wurtzite lithium bromide / r2SCAN / energy of the zinc blende (B3) polymorph relative to this phase: 3 meV per atom